AlₓGa₁₋ₓP (x = 0.8125)/AlP, (110) orientation, at the in-plane lattice constant of AlP | HSE06 + spin-orbit coupling | electron barrier from the first layer into the second -0.115 eV | hole barrier from the first layer into the second 0.120 eV | calculated first layer's gap 2.245 eV | calculated second layer's gap 2.250 eV
β-Ga₂O₃/β-(AlₓGa₁₋ₓ)₂O₃ (x = 0.75), (001) orientation, at the in-plane lattice constant of β-Al₀.₅Ga₁.₅O₃ | a dielectric-dependent hybrid + spin-orbit coupling | electron barrier from the first layer into the second 1.317 eV | calculated first layer's gap 5.150 eV | calculated second layer's gap 6.753 eV
Zn₀.₃₇₅Mg₀.₆₂₅S₀.₅Te₀.₅/Al₀.₂₅Ga₀.₇₅P₀.₂₅Sb₀.₇₅, (110) orientation, at the in-plane lattice constant of InP | HSE06 + spin-orbit coupling (remark: this method failed a lab check: barrier for electrons) | electron barrier from the first layer into the second -0.139 eV
GaAs₁₋ₓPₓ (x = 0.9375)/Al₀.₁₂₅Ga₀.₈₇₅As₀.₄₃₇₅P₀.₅₆₂₅, (001) orientation, at the in-plane lattice constant of AlP | HSE06 + spin-orbit coupling | electron barrier from the first layer into the second -0.025 eV | hole barrier from the first layer into the second -0.201 eV | calculated first layer's gap 2.148 eV | calculated second layer's gap 1.922 eV
GaAs₁₋ₓPₓ (x = 0.875)/GaP₁₋ₓSbₓ (x = 0.125), (001) orientation, at the in-plane lattice constant of GaAs₀.₁₂₅P₀.₈₇₅ | HSE06 + spin-orbit coupling | electron barrier from the first layer into the second -0.096 eV | hole barrier from the first layer into the second -0.344 eV | calculated first layer's gap 2.149 eV | calculated second layer's gap 1.709 eV
ZnₓCd₁₋ₓSe (x = 0.875)/HgₓMg₁₋ₓS (x = 0.5), (110) orientation, at the in-plane lattice constant of MgS₀.₆₈₇₅Se₀.₃₁₂₅ | HSE06 + spin-orbit coupling | electron barrier from the first layer into the second -0.595 eV | hole barrier from the first layer into the second 0.544 eV | calculated first layer's gap 2.090 eV | calculated second layer's gap 2.039 eV
Sr₀.₅Pb₀.₅Zr₀.₇₅Ti₀.₂₅O₃/AgTaO₃, (001) orientation, at the in-plane lattice constant of NdScO₃ | a dielectric-dependent hybrid + spin-orbit coupling (remark: this method failed a lab check: barrier for electrons) | electron barrier from the first layer into the second -0.586 eV
In0.4375Ga0.5625Sb/GaSb on GaSb(001) | HSE06 + spin-orbit coupling | electron barrier from the first layer into the second 0.124 eV | hole barrier from the first layer into the second 0.139 eV | calculated first layer's gap 0.326 eV | calculated second layer's gap 0.589 eV
Sr₀.₅Ca₀.₅Zr₀.₂₅Sn₀.₇₅O₃/SrSnO₃, (001) orientation, at the in-plane lattice constant of SrSnO₃ | a dielectric-dependent hybrid + spin-orbit coupling (remark: this method failed a lab check: barrier for electrons) | electron barrier from the first layer into the second -1.091 eV
AgNbO₃/KₓNa₁₋ₓSbO₃ (x = 0.5), (001) orientation, at the in-plane lattice constant of K₀.₅Na₀.₅SbO₃ | a dielectric-dependent hybrid + spin-orbit coupling (remark: this method failed a lab check: barrier for electrons) | electron barrier from the first layer into the second -1.045 eV
Si₁₋ₓGeₓ (x = 0.25)/Si₁₋ₓGeₓ (x = 0.71875), (001) orientation, at the in-plane lattice constant of Si₀.₇₅Ge₀.₂₅ | HSE06 + spin-orbit coupling | electron barrier from the first layer into the second 0.216 eV | hole barrier from the first layer into the second -0.486 eV | calculated first layer's gap 1.020 eV | calculated second layer's gap 0.750 eV
Ba₀.₅Sr₀.₅Hf₀.₅Ge₀.₅O₃/La₀.₅Bi₀.₅Al₀.₂₅Sc₀.₇₅O₃, (001) orientation, at the in-plane lattice constant of KNbO₃ | a dielectric-dependent hybrid + spin-orbit coupling (remark: this method failed a lab check: barrier for electrons) | electron barrier from the first layer into the second -1.620 eV
GaAs₁₋ₓPₓ (x = 0.0625)/GaP, (001) orientation, at the in-plane lattice constant of AlAs₀.₆₈₇₅P₀.₃₁₂₅ | HSE06 + spin-orbit coupling | electron barrier from the first layer into the second -0.022 eV | hole barrier from the first layer into the second 0.348 eV | calculated first layer's gap 1.416 eV | calculated second layer's gap 1.741 eV
GaAs₁₋ₓSbₓ (x = 0.4375)/GaAs₁₋ₓPₓ (x = 0.25), (001) orientation, at the in-plane lattice constant of GaAs | HSE06 + spin-orbit coupling | electron barrier from the first layer into the second -0.014 eV | hole barrier from the first layer into the second 0.654 eV | calculated first layer's gap 0.866 eV | calculated second layer's gap 1.506 eV
InAs/AlAs0.375Sb0.625 on InAs(001) | HSE06 + spin-orbit coupling | electron barrier from the first layer into the second 1.130 eV | hole barrier from the first layer into the second -0.073 eV | calculated first layer's gap 0.300 eV | calculated second layer's gap 1.357 eV
AlAs₁₋ₓSbₓ (x = 0.6875)/AlSb, (110) orientation, at the in-plane lattice constant of InAs | HSE06 + spin-orbit coupling | electron barrier from the first layer into the second 0.055 eV | hole barrier from the first layer into the second -0.175 eV | calculated first layer's gap 1.482 eV | calculated second layer's gap 1.362 eV